Computed values

Crystal	Symmetry	Functional	Remark	Formation enthalpy [eV atom⁻¹]
GaZn3Sr	I4mm, tetragonal	HSE06	doubtful: it includes the strain energy of another functional's geometry	-0.27
HfGeO4	Cm, monoclinic	r²SCAN	doubtful: two programs disagree under PBEsol	-2.72